{"compound": "stannite-type ZnCu2GeS4", "system": "+3% [001] uniaxial strain", "method": "PBEsol", "mean electron mass [electron masses]": 0.10}
{"compound": "La2GaAl2Sb", "space_group": "P-6m2", "method": "PBEsol", "volume [Å³ per atom]": 24.6}
{"compound": "InPt4Ce", "space_group": "F-43m, #216", "system": "biaxially strained by +1% in the (001) plane", "experiment": "unstrained InPt4Ce (cubic, F-43m): band gap = 0 eV (a metal, no gap)", "method": "OFR2", "calculated band gap [eV]": 0.00}
{"compound": "AlMnSbS", "space_group": "R3m, #160", "method": "PET-OMat-S (machine-learned potential)", "remark": "not the ground state", "lowest optical phonon at the zone centre (negative if imaginary) [cm⁻¹]": 55.01}
{"compound": "Au2Ni", "space_group": "Cmmm, #65", "system": "Cmmm atomic arrangement", "method": "SCAN", "energy of formation [eV per atom]": 0.09}
{"compound": "Sn5Co2Y4", "space_group": "C2/m, #12", "system": "biaxially strained by +0.5% in the (010) plane", "method": "SevenNet-0 (machine-learned potential)", "volume [Å³ per atom]": 23.8}
{"compound": "Ni3Pd4Mo", "space_group": "I4/mmm, #139", "system": "at p = 6 GPa", "method": "PBEsol", "net moment [μB per atom]": 0.06}
{"compound": "Sr2UCu2S5", "space_group": "C2/m", "method": "optPBE-vdW", "largest spin moment on one atom [μB]": 1.987}